rhombohedral Ni2FeLa (No. 166) | r²SCAN | electric field gradient (EFG) Vzz at nickel nuclei 4.88 ×10²¹ V/m² | nickel electric field gradient (EFG) asymmetry parameter 0.00 | magnitude of e²qQ/h at the Ni site 19.1 MHz | highest pure quadrupole resonance frequency of nickel 9.57 MHz
orthorhombic RhMnCuSe4 (No. 74) | r²SCAN | electric field gradient (EFG) Vzz at copper nuclei -0.16 ×10²¹ V/m² | copper electric field gradient (EFG) asymmetry parameter 0.88 | magnitude of e²qQ/h at the Cu site 0.832 MHz | highest pure quadrupole resonance frequency of copper 0.466 MHz | electric field gradient (EFG) Vzz at manganese nuclei 0.64 ×10²¹ V/m² | manganese electric field gradient (EFG) asymmetry parameter 0.35
tetragonal Hf2Mg2SrO7 (No. 139) | r²SCAN | electric field gradient (EFG) Vzz at strontium nuclei -2.18 ×10²¹ V/m² | strontium electric field gradient (EFG) asymmetry parameter 0.00 | magnitude of e²qQ/h at the Sr site 16.1 MHz | highest pure quadrupole resonance frequency of strontium 2.68 MHz | electric field gradient (EFG) Vzz at magnesium nuclei 1.60 ×10²¹ V/m² | magnesium electric field gradient (EFG) asymmetry parameter 0.00
tetragonal (NH4)3KCu2Cl8·4H2O (No. 81) | r²SCAN+U+rVV10 | electric field gradient (EFG) Vzz at potassium nuclei 0.044 ×10²¹ V/m² | potassium electric field gradient (EFG) asymmetry parameter 0.00 | magnitude of e²qQ/h at the K site 0.064 MHz | highest pure quadrupole resonance frequency of potassium 0.032 MHz | electric field gradient (EFG) Vzz at copper nuclei -16.1 ×10²¹ V/m² | copper electric field gradient (EFG) asymmetry parameter 0.18
monoclinic Mn4OF8 (No. 9) | r²SCAN+U | electric field gradient (EFG) Vzz at oxygen nuclei -8.66 ×10²¹ V/m² | oxygen electric field gradient (EFG) asymmetry parameter 0.31 | magnitude of e²qQ/h at the O site 5.36 MHz | highest pure quadrupole resonance frequency of oxygen 1.58 MHz
monoclinic FeSi3 (No. 11) | r²SCAN | electric field gradient (EFG) Vzz at iron nuclei 3.78 ×10²¹ V/m² | iron electric field gradient (EFG) asymmetry parameter 0.94
monoclinic GaAgCa2N (No. 11) | r²SCAN | electric field gradient (EFG) Vzz at silver nuclei 2.40 ×10²¹ V/m² | silver electric field gradient (EFG) asymmetry parameter 0.37 | electric field gradient (EFG) Vzz at gallium nuclei -13.4 ×10²¹ V/m² | gallium electric field gradient (EFG) asymmetry parameter 0.11 | magnitude of e²qQ/h at the Ga site 55.5 MHz | highest pure quadrupole resonance frequency of gallium 27.8 MHz
trigonal Bi2Li2KRb3 (No. 156) | r²SCAN+rVV10 | electric field gradient (EFG) Vzz at potassium nuclei 0.083 ×10²¹ V/m² | potassium electric field gradient (EFG) asymmetry parameter 0.00 | magnitude of e²qQ/h at the K site 0.121 MHz | highest pure quadrupole resonance frequency of potassium 0.060 MHz
triclinic C12H8FN3 (No. 2) | r²SCAN+rVV10 | electric field gradient (EFG) Vzz at fluorine nuclei 26.5 ×10²¹ V/m² | fluorine electric field gradient (EFG) asymmetry parameter 0.22
monoclinic Zn3Ni7Y2 (No. 10) | r²SCAN | electric field gradient (EFG) Vzz at yttrium nuclei 8.64 ×10²¹ V/m² | yttrium electric field gradient (EFG) asymmetry parameter 0.39
Y4BiAs2Te (P2/m) | r²SCAN+rVV10 | electric field gradient (EFG) Vzz at bismuth nuclei 1.97 ×10²¹ V/m² | bismuth electric field gradient (EFG) asymmetry parameter 0.65 | magnitude of e²qQ/h at the Bi site 20.1 MHz | highest pure quadrupole resonance frequency of bismuth 3.23 MHz | electric field gradient (EFG) Vzz at tellurium nuclei 3.77 ×10²¹ V/m² | tellurium electric field gradient (EFG) asymmetry parameter 0.75
Ta3VGe2C2 (P3m1) | r²SCAN | electric field gradient (EFG) Vzz at vanadium nuclei -0.73 ×10²¹ V/m² | vanadium electric field gradient (EFG) asymmetry parameter 0.00 | magnitude of e²qQ/h at the V site 0.919 MHz | highest pure quadrupole resonance frequency of vanadium 0.197 MHz